First-principles data

| Compound | Space group | Case | Method | Remark | Formation energy from the elements [eV/atom] |
|---|---|---|---|---|---|
| Hg5ZnS4Te2 | P3m1 | - | PBEsol | - | -0.19 |
| YAl<sub>6</sub>BN<sub>8</sub> | P3m1 | - | r²SCAN | - | -1.33 |
| HfMo<sub>2</sub>S<sub>8</sub> | P-3m1 | - | SCAN | doubtful: it includes the strain energy of another functional's geometry | -0.58 |
| Pd<sub>5</sub>Ge | Cmme | - | PBEsol | - | -0.28 |
| Hf4ZrRh | P4/mmm | - | MS2 | doubtful: it includes the strain energy of another functional's geometry | -0.28 |
| BaVSbO6 | P312 | - | WC | doubtful: it includes the strain energy of another functional's geometry | -2.19 |
| Ti3Ru2Cu | I4/mmm | I4/mmm order with 56% unlike pairs | r²SCAN | - | -0.56 |
| Hf<sub>2</sub>Ir<sub>2</sub>Co<sub>2</sub>InPb | P-4m2 | - | LDA | doubtful: it includes the strain energy of another functional's geometry | -0.29 |
| KMg<sub>2</sub>F<sub>5</sub> | Immm | - | PBEsol | - | -3.28 |
| Mn<sub>5</sub>Ga | Cmmm | - | r²SCAN | doubtful: it includes the strain energy of another functional's geometry | 0.16 |
| Ti<sub>7</sub>CoCu<sub>8</sub> | Pmm2 | - | r2SCAN-L | doubtful: it includes the strain energy of another functional's geometry | -0.10 |
| Co<sub>3</sub>Ni<sub>4</sub> | R3 | - | PBEsol | - | 0.00 |
| Co<sub>2</sub>AuCu<sub>2</sub>In | P3m1 | - | r²SCAN | doubtful: it includes the strain energy of another functional's geometry | 0.22 |
| LiBa<sub>2</sub>RuO<sub>6</sub> | Fm-3m | - | N12 | - | -1.85 |
| Au<sub>4</sub>Hg<sub>3</sub> | Immm | - | r²SCAN | - | 0.08 |
| SrPbSCl<sub>2</sub> | P2/m | - | r2SCAN+rVV10 | - | -1.92 |